First-principles data

Q: What does r2SCAN give for PaYN2Se (I4mm)?
A: The formation energy is -2.04 eV/atom.

Task: estimate the r2SCAN result for LaAg2Zn (C2/c).
Answer: formation energy -0.27 eV/atom

Q: What does r2SCAN give for Zn4Cu5Ti (P4/mmm)?
A: The formation energy is -0.11 eV/atom.

Task: estimate the r2SCAN result for Pd2LaSi (Cmcm).
Answer: formation energy -0.88 eV/atom

Task: estimate the r2SCAN result for In5Ca4 (P6_3/mmc).
Answer: formation energy -0.45 eV/atom

Q: What does r2SCAN+rVV10 give for TlKTe5 (Cm)?
A: The formation energy is -0.38 eV/atom.

Task: estimate the r2SCAN+rVV10 result for TiCs2Se2S (P-1).
Answer: formation energy -1.54 eV/atom

Task: estimate the r2SCAN result for Hf4GaS8 (F-43m).
Answer: formation energy -1.58 eV/atom

Task: estimate the r2SCAN+rVV10 result for GdCeO2Br2 (P4mm).
Answer: formation energy -3.21 eV/atom

Q: What does r2SCAN give for NpSeF (P-6m2)?
A: The formation energy is -2.97 eV/atom.

Q: What does r2SCAN give for CaY2PdO6 (P21/c)?
A: The formation energy is -2.73 eV/atom.

Task: estimate the r2SCAN result for BaPdAl4 (Pmma).
Answer: formation energy -0.49 eV/atom

Q: What does r2SCAN give for FeZr4 (I4/m)?
A: The formation energy is 0.03 eV/atom.

Task: estimate the r2SCAN+rVV10 result for PaPm3Cs3S8 (R-3m).
Answer: formation energy -2.10 eV/atom

Task: estimate the r2SCAN+rVV10 result for Np2H2IBr3 (P3m1).
Answer: formation energy -1.47 eV/atom

Q: What does r2SCAN+rVV10 give for CsRbN2H4 (Pm)?
A: The formation energy is -0.43 eV/atom.

Q: What does r2SCAN+U give for Al3EuCeO7 (Cmm2)?
A: The formation energy is -3.50 eV/atom.

Q: What does r2SCAN give for La3B2N5 (P2_1/c)?
A: The formation energy is -1.58 eV/atom.

Q: What does r2SCAN give for V4Mo5 (C2/m)?
A: The formation energy is -0.14 eV/atom.

Q: What does r2SCAN give for MgSc2Y (Immm)?
A: The formation energy is 0.01 eV/atom.

Q: What does r2SCAN+rVV10 give for La5GeTe4 (I4/m)?
A: The formation energy is -1.74 eV/atom.

Task: estimate the r2SCAN result for Y2Ag15Zn2 (R-3m).
Answer: formation energy -0.04 eV/atom

Q: What does r2SCAN+rVV10 give for ZnGdFrTe3 (Cmcm)?
A: The formation energy is -1.27 eV/atom.

Task: estimate the r2SCAN result for SrIn4 (Cmcm).
Answer: formation energy -0.33 eV/atom